Simulation summary

LaN₂ (lanthanum nitride) (C2/c) by PBEsol -> ΔH_f -1.0 eV per atom
intermetallic ScTiAuGa (P4mm) by LAK -> ΔH_f -0.5 eV per atom
intermetallic HfAuAl (P6₃/mmc) by AM05 (remark: doubtful: it includes the strain energy of another functional's geometry) -> ΔH_f -0.6 eV per atom
BaCo₂O₆ (barium cobalt oxide) (P3̄1m) by mBEEF -> ΔH_f -1.5 eV per atom
ScCu3 (P63/mmc) by r2SCAN+rVV10 -> ΔH_f -0.2 eV per atom
YScAu₂O₆ (yttrium scandium gold oxide) (P2/m) by PBEsol -> ΔH_f -1.8 eV per atom
LiAg2Si (Fm-3m) by PBEsol -> ΔH_f -0.2 eV per atom
Sr2Ag2CoO2S2 (I4/mmm) by r2SCAN -> ΔH_f -1.5 eV per atom